Calculations on hexagonal TiTa2N3 in No. 194 with r2SCAN yield a calculated band gap E_g of 0.0 eV.

Calculations on monoclinic MgSnO2(OH)2 in No. 6 with r2SCAN+rVV10 yield a bulk modulus of 96 GPa.